Computed values

At the r2SCAN+rVV10 level, AsSbSe2Te (R3m) shows a magnitude of e²qQ/h at the As site of 1.54 MHz, a highest ν_NQR(As) of 0.772 MHz, a tellurium electric field gradient (Vzz) of -9.66 ×10²¹ V/m² and a η of the EFG at Te of 0.00.
According to r²SCAN, Ba2Ag5Ga4 (Fmmm) has a magnitude of e²qQ/h at the Ga site of 27.3 MHz and a highest ν_NQR(Ga) of 14.0 MHz.
According to r²SCAN, Al2CCoNb3 (Fd-3m) has a magnitude of e²qQ/h at the Co site of 47.5 MHz, a highest ν_NQR(Co) of 10.2 MHz, an aluminum electric field gradient (Vzz) of 0.47 ×10²¹ V/m², a η of the EFG at Al of 0.00, a magnitude of e²qQ/h at the Al site of 1.65 MHz and a highest ν_NQR(Al) of 0.496 MHz.
According to r²SCAN, GdY2Mg3ZnGa2 (Amm2) has a magnitude of e²qQ/h at the Ga site of 18.2 MHz and a highest ν_NQR(Ga) of 9.10 MHz.
At the r2SCAN+U level, MoO4Ta (I4_1md) shows a magnitude of e²qQ/h at the Mo site of 7.05 MHz and a highest ν_NQR(Mo) of 2.06 MHz.
At the r²SCAN level, Be2MgP2 (P-3m1) shows a magnitude of e²qQ/h at the Be site of 0.100 MHz, a highest ν_NQR(Be) of 0.050 MHz, a phosphorus electric field gradient (Vzz) of 0.61 ×10²¹ V/m² and a η of the EFG at P of 0.00.
At the r²SCAN level, PdPtSn2Sr (I-4m2) shows a magnitude of e²qQ/h at the Pd site of 27.9 MHz, a highest ν_NQR(Pd) of 8.36 MHz, a tin electric field gradient (Vzz) of 9.94 ×10²¹ V/m² and a η of the EFG at Sn of 0.33.
At the r²SCAN level, Ba2Cu5Ga4 (Fmmm) shows a magnitude of e²qQ/h at the Ga site of 25.3 MHz and a highest ν_NQR(Ga) of 12.8 MHz.
According to r²SCAN, CaO8S2Zn (C2/m) has a magnitude of e²qQ/h at the Zn site of 11.5 MHz, a highest ν_NQR(Zn) of 3.44 MHz, a sulfur electric field gradient (Vzz) of 0.70 ×10²¹ V/m², a η of the EFG at S of 0.97, a magnitude of e²qQ/h at the S site of 1.17 MHz and a highest ν_NQR(S) of 0.673 MHz.
According to r²SCAN, BaGa2SnZn (Imm2) has a magnitude of e²qQ/h at the Zn site of 5.92 MHz, a highest ν_NQR(Zn) of 1.73 MHz, a tin electric field gradient (Vzz) of -15.0 ×10²¹ V/m² and a η of the EFG at Sn of 0.35.
At the r²SCAN level, Ce3InPdPt2Sn2 (Amm2) shows a magnitude of e²qQ/h at the In site of 104 MHz, a highest ν_NQR(In) of 17.3 MHz, a tin electric field gradient (Vzz) of 11.0 ×10²¹ V/m² and a η of the EFG at Sn of 0.70.
At the r²SCAN level, Zr2Ni6Ge (P-3m1) shows a magnitude of e²qQ/h at the Ni site of 9.87 MHz, a highest ν_NQR(Ni) of 5.38 MHz, a germanium electric field gradient (Vzz) of -5.57 ×10²¹ V/m², a η of the EFG at Ge of 0.00, a magnitude of e²qQ/h at the Ge site of 26.4 MHz and a highest ν_NQR(Ge) of 4.40 MHz.
At the r²SCAN level, Cr3Hf2Mo (R-3m) shows a magnitude of e²qQ/h at the Mo site of 2.31 MHz, a highest ν_NQR(Mo) of 0.666 MHz, a chromium electric field gradient (Vzz) of -1.29 ×10²¹ V/m², a η of the EFG at Cr of 0.91, a magnitude of e²qQ/h at the Cr site of 4.68 MHz and a highest ν_NQR(Cr) of 2.64 MHz.
According to r²SCAN, InMoZr6 (R-3) has a magnitude of e²qQ/h at the Mo site of 1.85 MHz, a highest ν_NQR(Mo) of 0.555 MHz, an indium electric field gradient (Vzz) of -0.23 ×10²¹ V/m², a η of the EFG at In of 0.00, a magnitude of e²qQ/h at the In site of 4.26 MHz and a highest ν_NQR(In) of 0.711 MHz.
According to r²SCAN, gallium antimonate (I4_1md) has a magnitude of e²qQ/h at the Sb site of 88.3 MHz and a highest ν_NQR(Sb) of 24.1 MHz.
At the r²SCAN level, FeH6K2Li (P-3m1) shows a magnitude of e²qQ/h at the Li site of 0.308 MHz, a highest ν_NQR(Li) of 0.154 MHz, an iron electric field gradient (Vzz) of -12.5 ×10²¹ V/m², a η of the EFG at Fe of 0.26, a hydrogen electric field gradient (Vzz) of 0.82 ×10²¹ V/m² and a η of the EFG at H of 0.26.
At the r²SCAN level, In3RuY10 (P6_3/mmc) shows a magnitude of e²qQ/h at the In site of 140 MHz and a highest ν_NQR(In) of 21.5 MHz.
According to r2SCAN+rVV10, Cs3ThU3Se8 (R-3m) has a magnitude of e²qQ/h at the Th site of 848 MHz and a highest ν_NQR(Th) of 254 MHz.
At the r2SCAN+rVV10 level, ScSbSe3 (P21/m) shows a magnitude of e²qQ/h at the Sb site of 112 MHz and a highest ν_NQR(Sb) of 33.7 MHz.
According to r²SCAN, Mg2O3Sr (Immm) has a magnitude of e²qQ/h at the Mg site of 4.62 MHz and a highest ν_NQR(Mg) of 1.38 MHz.
At the r²SCAN level, Al12GaZn6 (R-3) shows a magnitude of e²qQ/h at the Ga site of 5.01 MHz and a highest ν_NQR(Ga) of 2.50 MHz.
At the r²SCAN level, CuIrZn2 (I4/mmm) shows a magnitude of e²qQ/h at the Zn site of 6.15 MHz and a highest ν_NQR(Zn) of 1.85 MHz.
At the r²SCAN level, Ba2GePd6Te (C2/m) shows a magnitude of e²qQ/h at the Ge site of 48.1 MHz, a highest ν_NQR(Ge) of 7.67 MHz, a tellurium electric field gradient (Vzz) of 17.9 ×10²¹ V/m² and a η of the EFG at Te of 0.95.
At the r²SCAN level, CuGe2LaZn (I-4m2) shows a magnitude of e²qQ/h at the Cu site of 8.84 MHz, a highest ν_NQR(Cu) of 4.42 MHz, a zinc electric field gradient (Vzz) of -2.46 ×10²¹ V/m², a η of the EFG at Zn of 0.00, a magnitude of e²qQ/h at the Zn site of 7.24 MHz and a highest ν_NQR(Zn) of 2.17 MHz.